Calculated properties

Compound, System, Method, Zr partial atomic charge (IAO) [e], Intrinsic atomic orbital charge on the maltolate ligand [e], Mean IAO partial charge on the OH ligands [e], sum of IAO atomic charges over the coordinated water molecule [e], IAO charge on the most positive H [e]
aqueous [Zr(C6H5O3)(OH)3(H2O)] complex, "distorted octahedral, singlet, ligand bound by 1 carbonyl O and 1 phenolic O; ligand, in any protonation state: maltolate", ωB97M-V/SMD//B3LYP-D4 with no outer waters, 1.71, -0.42, -0.48, 0.15, 0.434